Calculated properties

With rev-vdW-DF2, we obtain for TlCl (thallium chloride) [Cmcm] a bulk elastic modulus of 20 GPa. When TlCl (CsCl type, Pm-3m) is measured, the bulk modulus is 23.63 GPa (single crystal, 298 K, adiabatic, ultrasonic pulse).